Calculated properties

a-InGaZnO (In:Ga:Zn = 4:2:3), In atom (bonded to 4 O; 2.86 Å from the defect) at an O vacancy with one H 2.7 Å away (charge -1; as H on metal; the missing O was bonded to 1 In, 1 Ga and 1 Zn; the metals nearest to the vacant site are Zn at 1.8 Å, In at 1.8 Å, In at 2.8 Å, In at 2.9 Å and Ga at 3.1 Å); HSE06 on r2SCAN geometries (remark: such values missed their lab check, which had only other elements; a learned potential made the glass; metals trap two of the electrons, and in HSE06 such forms are almost never as stable as charge +1); quadrupole coupling C_Q of ¹¹⁵In: 321 MHz
α-cristobalite SiO2(101) at a hydroxyl coverage of 4.9 nm⁻² (one OH per silanol Si), reaction O-GaMe2* + Me2NNH2 → O-GaMe(NHNMe2)* + CH4 (co-reactant's ligand exchange; following O-H* + GaMe3 → O-GaMe2* + CH4; the grafted Ga is bonded to one O and one OH of the surface), slab area 1.63 nm² per cell; HSE06-D3(BJ)//r2SCAN+rVV10 (remark: not checked against measurements); reaction energy (from the separated reactants to the separated products): -0.66 eV; reaction energy (from the separated reactants to the separated products, at the best site found): -0.84 eV; reaction energy (from the separated reactants to the adsorbed products, before desorption): -0.83 eV; desorption energy of the gaseous product: 0.17 eV
supported Bi_4 cluster on bare GaN(10-10), lowest-energy structure found, unreacted with the surface; HSE06+D3(BJ)//r2SCAN+rVV10 (remark: the same calculation in r2SCAN+rVV10 missed its lab check); binding energy per atom against isolated adatoms (positive if bound): 0.95 eV; binding energy per atom against free atoms (positive if bound): 3.25 eV; energy to split into adsorbed clusters of 2 and 2 atoms: 0.92 eV
GaMe3 adsorbed on AlN(10-10), with one OH on each top Al and one H on each top N, molecular adsorption, coverage 1.08 nm⁻²; r2SCAN+rVV10 (remark: the surface is metastable, as it has a lower form); deformation energy of the surface: 0.22 eV; deformation energy of the adsorbate: 0.21 eV; interaction energy of the deformed adsorbate and surface: -1.41 eV; nonlocal dispersion term of the adsorption energy: -0.35 eV
a-InGaZnO (In:Ga:Zn = 4:1:1), O atom (bonded to 3 In; 3.38 Å from the defect) at an O vacancy (charge 0; the missing O was bonded to 3 In; nearest metals In at 1.5 Å, In at 2.3 Å, In at 2.8 Å, In at 3.8 Å and In at 3.9 Å); r2SCAN meta-GGA (remark: such values missed their lab check; a learned potential made the glass; includes a lasting rearrangement of the glass); quadrupole coupling C_Q of ¹⁷O: 2.17 MHz; field-gradient asymmetry η: 0.83
the gas-phase dissociative ionization e⁻ + NbF5(NMe3) → NbF4(NMe3) + F⁺ + 2 e⁻; PBE0-D3(BJ)//ωB97X-D3(BJ) (remark: not checked against measurements); thermochemical threshold energy at 0 K: 22.64 eV
orthorhombic NiGe (space group Pnma), (001) surface plane, MnP-type structure, axes b < a < c, 17.4 Å slab, cut between atomic planes 1.00 Å apart, with Ge outermost on both sides, reconstructed in a cell of 5.31 × 6.91 Å, for the Ni atom 1.22 Å below the outermost atom; r2SCAN meta-GGA; Bader charge: -0.13 e; shortest Ni-Ge distance: 2.353 Å
O impurity at the bcc W Σ5 (310)[001] symmetric tilt GB, interstitial, 6.3 solute atoms/nm²; r2SCAN meta-GGA (remark: the solute changed the boundary's structure); shortest O-W distance: 2.01 Å; Bader charge of the O solute: -1.28 e; expansion normal to the boundary, relative to the clean one: 0.28 Å
carbon dangling bond back-bonded to three silicon atoms near the interface of Al2O3 with the (0001) face of 4H-SiC, 0.9 Å into the 4H-SiC from interface 2, the C face, (000-1), of 4H-SiC against Al2O3, total charge 0, reaction: C• + H2 → C-H + H; HISS (remark: one path at one site in one model; the same calculation in HSE06 missed its lab check); reaction energy from separated reactants to separated products: 0.22 eV
a-InGaZnO (In:Ga:Zn = 3:1:2), Zn atom (bonded to 4 O; 2.31 Å from the defect) at interstitial H (charge +1; as a hydroxyl; nearest metals Zn at 2.3 Å, Zn at 2.5 Å, Zn at 2.8 Å, Ga at 3.1 Å and Zn at 3.1 Å); r2SCAN meta-GGA (remark: not checked against measurements; a learned potential made the glass; without the cell's charged background, about 0.2 eV higher per unit of positive charge; with the core hole its sign may differ); initial-state Zn 1s binding-energy shift (relative to its element's mean in the defect-free film): 0.48 eV; initial-state Zn 1s binding-energy shift (relative to the same atom without the defect): 0.23 eV
Ga diffusion along the Σ3 (111)[1-10] symmetric tilt grain boundary in fcc Cu; DFT (PBEsol) (remark: the same calculation in r2SCAN missed its lab check); energy of the substitutional Ga above the most stable state of Ga there: 0.00 eV; energy of the pair of substitutional Ga and a vacancy on Cu sites above the most stable state of Ga there: 1.13 eV
the gas-phase protolysis WF6 + CH3C(O)OH → W(CH3C(O)O)F5 + HF; transition-state theory with Eckart tunneling on PBE0-D3(BJ)//ωB97X-D3(BJ) (ωB97X-V for some structures) (remark: the same calculation in ωB97M-V missed its lab check on rates); log10 of the rate constant in cm³ molecule⁻¹ s⁻¹ (100 °C, high-pressure limit): -21.4; log10 of the rate constant in cm³ molecule⁻¹ s⁻¹ (200 °C, high-pressure limit): -20.0; log10 of the rate constant in cm³ molecule⁻¹ s⁻¹ (300 °C, high-pressure limit): -19.0; log10 of the rate constant in cm³ molecule⁻¹ s⁻¹ (400 °C, high-pressure limit): -18.2